| Compound | Symmetry | Case | Method | Remark | Result |
|---|---|---|---|---|---|
| Fe2Ni5Ga | Fmmm | - | r2SCAN | - | largest local moment 3.03 Bohr magnetons; saturation magnetisation μ_0M_s 1.09 T; Fermi-level spin polarization magnitude 46 %; energy advantage of parallel spin alignment over the best alternative arrangement 21 meV per magnetic atom |
| Th3OsTe2 | C2/m | (001)-oriented surface | r2SCAN+rVV10 | - | electron work function 4.48 eV |
| MnBe2Si | R3m | - | PBEsol | - | average volume per atom 10.1 Å³ per atom |
| RbLiS2O7 | P-1 | - | r2SCAN | - | magnetic moment 0.00 μB/atom |
| D03 Ta3W | - | (210)-oriented surface | r2SCAN+rVV10 | - | electron work function 4.23 eV |
| InIr2O6 | P21/m | interstitial Mn atom | r2SCAN | may include the filling of a band | binding energy of a single interstitial Mn atom 1.86 eV |
| YTa3O9 | P21/m | - | r2SCAN | - | average volume per atom 12.4 Å³ per atom |
| Ti2Co7 | Fmmm | (131)-oriented surface | r2SCAN | - | electron work function 4.27 eV |
| Th2CI3 | C2/m | (40-1)-oriented surface | r2SCAN+D4 | - | specific surface energy 0.14 J/m^2 |
| chalcopyrite cadmium silicon diphosphide | - | - | the study of doping limits (r2SCAN, against HSE06's band edges) | - | E_pin(p-type) − E_VBM -0.07 eV; n-type doping limit below the conduction band minimum -0.09 eV |
| Li2SbF5 | Cm | (20-1)-oriented surface | r2SCAN | - | specific surface energy 0.32 J/m^2 |
| Ag2HgSiTe2S2 | C2 | - | HSE06 | - | theoretical Eg^dir 1.31 eV |
| stannite CZGS | - | - | r2SCAN | - | E_form of the lowest-energy stoichiometric antisite pair 0.20 eV |
| Hf2Mo2C3 | C2/m | (001)-oriented surface | r2SCAN | - | electron work function 3.98 eV |
| InAsTe3 | P21/c | - | r2SCAN | - | volumetric mass density 5.41 g/cm^3; signed distance to the hull of all other phases (positive above) 101 meV atom⁻¹; atomisation energy per atom 2.54 eV per atom; density of states at the Fermi level 0.05 per eV per atom |
| HoH2Cl | R-3m | - | r2SCAN+rVV10 | - | volumetric mass density 6.00 g/cm^3; signed distance to the hull of all other phases (positive above) -20 meV atom⁻¹ |
| HgCd3Se4 | Pmn21 | (100) surface | r2SCAN+rVV10 | - | specific surface energy 0.39 J/m^2 |
| Ac2TlGe2 | P4/mbm | - | r2SCAN | - | average volume per atom 30.0 Å³ per atom |
| Fe3Al2Si | P-3m1 | (10-12) surface | r2SCAN | - | electron work function 4.40 eV |
| BaPd2PbAs | P4/nmm | - | r2SCAN | - | ΔHf -0.73 eV per atom |
| Ag2BeSiS4 | I-4 | neutral S vacancy, S-rich | HSE06+D3 | - | formation enthalpy 2.83 eV |
| Mg2CdZn2Te5 | C2 | - | HSE06 | - | theoretical E_gap 2.53 eV |
| Ni3Sn-type UPt3 | - | - | r2SCAN | - | shear modulus 42 GPa; Young's modulus of elasticity 119 GPa |
| Y2NiGaSn5 | Amm2 | - | r2SCAN | - | volumetric mass density 6.97 g/cm^3; signed distance to the hull of all other phases (positive above) 44 meV atom⁻¹; atomisation energy per atom 4.04 eV per atom; density of states at the Fermi level 0.35 per eV per atom |
| Mg2CdTeO6 | R3 | - | r2SCAN | - | average volume per atom 11.4 Å³ per atom |
| Mn3MoS6 | P-1 | - | r2SCAN | - | B0 64 GPa |
| Nd2Ag2InSn | P3m1 | - | r2SCAN+rVV10 | - | B0 71 GPa |
| Ga4GeC4 | P63mc | - | r2SCAN | - | B0 154 GPa |
| Sc15MoC8 | P3m1 | - | r2SCAN | - | ΔHf -0.52 eV per atom |
| RbZn4P3 | P4/mmm | - | r2SCAN | - | volumetric mass density 4.43 g/cm^3; signed distance to the hull of all other phases (positive above) -19 meV atom⁻¹; atomisation energy per atom 2.51 eV per atom |
| Zr7Nb(P2O7)8 | P-1 | - | PBE0 | - | average volume per atom 15.0 Å³ per atom |
| NaTaN2 | R-3m | - | r2SCAN+rVV10 | - | volumetric mass density 8.18 g/cm^3; signed distance to the hull of all other phases (positive above) -174 meV atom⁻¹; atomisation energy per atom 5.93 eV per atom |